Computed values

At the r²SCAN level, a neutral Ba vacancy (4-fold site) in Ba3PtO4 (I4/mmm, no. 139) (32-atom cell) shows a net spin moment of the cell of 2 μB and a largest spin moment on one atom of 0.357 μB.

According to HSE, Sb substituting for Ge (site 5 of 6) in Ge6C (C2/m) (1 in 24) has a density of states within about 0.4 eV of the Fermi level of 0.080 states/eV per atom.

At the GGA-PBEsol level, a (100)-oriented surface of BaCu2Sb2 (P4/nmm, no. 129) (9.3 Å film) shows a calculated band gap of 0.0 eV.

According to GGA-PBEsol, Li2MgCoN2 (R3m) (remark: not the ground state; doubtful: it relaxed to a cell whose proportions differ from the given one's by over 8%) has a net magnetic moment of 0.4 μB/atom.

According to MS-B86bl, ScAu5 (P-62m) has a density of states within about 0.4 eV of the Fermi level of 0.485 states/eV per atom.

At the HSE level, Ba7BiSb2O2 (I4/mmm, no. 139) shows a density of states within about 0.4 eV of the Fermi level of 0.435 states/eV per atom.

According to GGA-PBEsol, a neutral Sb-on-In antisite (site 3 of 3) in In3AlPSb3 (Pmm2) (32-atom cell, from the pure elements) has a formation energy of 1.5 eV.

According to r²SCAN, Bi substituting for Te in a sheet of TaWS3Te (1 in 6) has a lattice constant a of 3.262 Å, a lattice constant b of 5.825 Å, a height between the outermost atoms of 3.849 Å, a mean distance from the doped site to its 3 nearest neighbours of 3.007 Å and a change in area per atom of 0.050 %.

According to vdW-DF-cx, neutral Y on the Ru site in YRuSi (P4/nmm, no. 129) (24-atom cell) has a density of states within about 0.4 eV of the Fermi level of 0.702 states/eV per atom.

According to HSE, Ca2Rh3NiGa4 (P-4m2, no. 115) has a density of states within about 0.4 eV of the Fermi level of 0.293 states/eV per atom.

At the LDA level, an isolated sheet of ordered W0.2Mo0.8Se2 (Cm, no. 8) (1 layer) shows an ionization energy of 5.7 eV.

At the r²SCAN level, Nb at the Hf position in HfZr2SnSe8 (P-3m1, no. 164) (1 in 4) (remark: doubtful: it includes the strain energy of another functional's geometry) shows a substitution energy of 2.2 eV.

According to r2SCAN+rVV10+SOC, neutral Cu on the Mg site in MgLaCuZn (F-43m, no. 216) (32-atom cell) has a density of states within about 0.4 eV of the Fermi level of 0.534 states/eV per atom.

At the GGA-PBEsol level, Sr4Pt2Cd6Al7Ga (I-42m, no. 121) shows an energy of mixing from Sr2PtCd3Ga4 and Sr2PtCd3Al4 in the P-4m2 structure of -1.276 meV/atom.

At the PET-OMat-S (machine-learned potential) level, germanium carbide (P2/m, no. 10) shows a volume of 17 Å³/atom.

According to rMS-RPBEl, Ge5Si2C (Cmm2, no. 35) (remark: doubtful) has a density of states within about 0.4 eV of the Fermi level of 0.075 states/eV per atom.

According to HSE, a (110)-oriented surface of ordered Hf0.5Zr0.5Ag (P4mm, no. 99) (7.3 Å film) has a density of states within about 0.2 eV of the Fermi level of 0.631 states/eV per atom.

At the r²SCAN level, LaYTaNbO8 (C2, no. 5) shows a formation energy of -3.5 eV/atom.

At the rVV10 level, an isolated sheet of Mo2VSe5Te (Cm, no. 8) (2 layers) (remark: doubtful) shows a work function of 5.5 eV.

At the HSE level, a (110)-oriented surface of Zr4MnRh3 (P4/mmm, no. 123) (9.1 Å film) shows a calculated band gap of 0.0 eV.

At the r²SCAN level, Cr at the Mn position in V3MnGa2C2 (P3m1, no. 156) (1 in 4) shows a density of states within about 0.4 eV of the Fermi level of 0.477 states/eV per atom, a spin polarisation near the Fermi level of -6.14 % and a largest spin moment on one atom of 2.838 μB.

At the r2SCAN+D3(BJ)-ATM level, Y at the Ti position in corundum-type titanium(III) oxide (R-3c, no. 167) (1 in 16) shows a density of states within about 0.4 eV of the Fermi level of 0.454 states/eV per atom.

At the PET-OMat-S (machine-learned potential) level, Li2BaSiSTeSe2 (Cm, no. 8) shows a bulk modulus of 31 GPa.

At the WC level, a (010)-oriented surface of GaAl2PSb2 (Cm, no. 8) (10.5 Å film) shows an electron affinity of 4.3 eV.